We ran VASP (PBE) on 3C-SiC:NV⁻ (Ge cap, strain (+1, +0.5, 0)%) and found that its zero-field splitting parameter D is 1571 MHz, its ZFS parameter E is 44.5 MHz, its isotropic part of the ¹³C hyperfine tensor at C1 is 39.0 MHz and its ¹³C dipolar hyperfine coupling b at C1 is 22.9 MHz.

When NV⁻ + Si(side) + Si(back) in a diamond host with lattice strain (−1.4%, +0.4%, +1%) is calculated with our DFT code (PBE, 216 sites), the zero-field splitting parameter D is 2259 MHz, the ZFS parameter E is 365 MHz and the isotropic part of the ¹³C hyperfine tensor at C1 is 186 MHz.

We ran PBE spin-spin tensor on VV⁰ in 3C-SiC with back Sn at (−0.2, −0.2, −0.2)% strain and found that its zero-field splitting parameter D is 1513 MHz.